When HfO2 in the tetragonal P42/nmc phase with 6.25% barium and 12.5% tantalum substitution on the cation sublattice (relaxed lattice parameters and positions (zero stress), one Hf26Ta4Ba2O64 SQS, no configurational averaging) is calculated with LDA (remark: not checked against measurements; the tetragonal cell is distorted, and is tetragonal only on average; the atoms moved further after the cell was relaxed, which leaves some stress), the mean optical permittivity is 5.29.
We ran LDA on t-phase (P42/nmc) HfO2 with Mg dopants on 3.12% of cation sites and both compensating (1.56%) and uncompensated (3.12%) vacancies on the O sublattice (relaxed lattice parameters and positions (zero stress), one Hf31MgO61 SQS, no configurational averaging) (remark: not checked against measurements; the tetragonal cell is distorted, and is tetragonal only on average; the cell is held, and may deform if free; the atoms moved further after the cell was relaxed, which leaves some stress) and found that its mean optical permittivity is 5.56.
When polar orthorhombic HfO2 (space group Pca2_1) with 6.25% of the cations replaced by Al and 3.12% by Mo (relaxed lattice parameters and positions (zero stress), one Hf29Al2MoO64 SQS, no configurational averaging) is calculated with HSE06 (remark: not checked against measurements), the mean optical permittivity is 4.41.
We ran PBEsol on m-phase Hf0.75Zr0.25O2 (P21/c) with a germanium content of 6.25% of all cations (relaxed lattice parameters and positions (zero stress), one Hf23Zr7Ge2O64 SQS, no configurational averaging) (remark: not checked against measurements) and found that its mean optical permittivity is 5.02.
When ZrO2:Y,H (P21/c monoclinic) with 3.12% cation-site Y and 1.56% anion-site H (relaxed lattice parameters and positions (zero stress), one Zr31YO63H SQS, no configurational averaging) is calculated with HSE06 (remark: not checked against measurements), the mean optical permittivity is 4.49.
When Hf0.25Zr0.75O2 (polar orthorhombic Pca2₁) doped with La on 12.5% of the cation sublattice and charge-balanced by vacancies on 3.12% of O sites (relaxed lattice parameters and positions (zero stress), one Zr21Hf7La4O62 SQS, no configurational averaging) is calculated with r²SCAN+rVV10 (remark: not checked against measurements; the polar phase is strongly distorted), the mean optical permittivity is 4.88.
When polar orthorhombic Hf0.5Zr0.5O2 (space group Pca2_1) with 6.25% of the cations replaced by Sc and 6.25% by P (relaxed lattice parameters and positions (zero stress), one Hf14Zr14Sc2P2O64 SQS, no configurational averaging) is calculated with HSE06 (remark: not checked against measurements), the mean optical permittivity is 4.43.
We ran r²SCAN+rVV10 on Hf0.75Zr0.25O2 (polar orthorhombic Pca2₁) doped with Al on 6.25% of the cation sublattice and charge-balanced by vacancies on 1.56% of O sites (relaxed lattice parameters and positions (zero stress), one Hf23Zr7Al2O63 SQS, no configurational averaging) (remark: not checked against measurements) and found that its mean optical permittivity is 4.70.
When P42/nmc-phase HfO2 whose cation sites are 6.25% Na and whose O sites are 4.69% vacant, the vacancies compensating the dopant (relaxed lattice parameters and positions (zero stress), one Hf30Na2O61 SQS, no configurational averaging) is calculated with r2SCAN (remark: not checked against measurements; the tetragonal cell is distorted, and is tetragonal only on average), the mean optical permittivity is 4.54.
We ran LDA on tetragonal (P42/nmc) ZrO2 with N on 1.56% of the anion sites and H on 1.56% of the anion sites (stress-free, Zr32O62NH cell) (remark: not checked against measurements) and found that its mean optical permittivity is 5.69.
We ran r2SCAN on HfO2 in the tetragonal P42/nmc phase with 3.12% aluminum and 3.12% phosphorus substitution on the cation sublattice (relaxed lattice parameters and positions (zero stress), one Hf30AlPO64 SQS, no configurational averaging) (remark: not checked against measurements; the tetragonal cell is distorted, and is tetragonal only on average) and found that its mean optical permittivity is 4.62.
We ran LDA on (Mg, Mo) co-doped monoclinic HfO2 (P21/c) with 3.12% Mg and 3.12% Mo on the cation sites (relaxed lattice parameters and positions (zero stress), one Hf30MgMoO64 SQS, no configurational averaging) (remark: not checked against measurements) and found that its mean optical permittivity is 5.13.